Q: What does DFT (r2SCAN) give for tetragonal Li2CaSiO4 (space group I-42m)?
A: The electronic permittivity by r2SCAN is 2.90.

Task: estimate the DFT (r2SCAN) result for orthorhombic BaZn2O3 (space group Pna21).
Answer: electronic permittivity by r2SCAN 4.00